Computed values

Crystal; Space group; Method; Average distance from the Au site to its 4 nearest neighbors [Å]
Au2In2SSe3; No. 5; DFT-LDA; 2.650
In4AuSb5; Cm; DFT (PBE); 2.692
Au2Ga2S3Se; No. 6; DFT (PBE); 2.651
AuGaSTe; No. 6; DFT (PBE); 2.757